Simulation summary

| Crystal | System | Method | Remark | Harmonic vibrational frequency [cm-1] | Harmonic freq. (deuterated, H → D) [cm-1] |
|---|---|---|---|---|---|
| SiO2 (amorphous, surface OH: 4.1 nm⁻²) | band of the C-C stretch of CH2 bonded to C and Si (mixed with the C-C stretch of CH3 bonded to C; rock of CH3 bonded to C; one mode per cell) at the reacting site before the step O-H* + O-Si(nPr)Cl2* → (O)2Si(nPr)Cl* + HCl (earlier: Si(nPr)Cl3 binds at O-H and loses Cl as HCl), 1.5 nm² cell | r2SCAN+rVV10 | such values missed their lab check in r2SCAN+rVV10; one small patch, and a learned potential made the glass | 908 | 727 |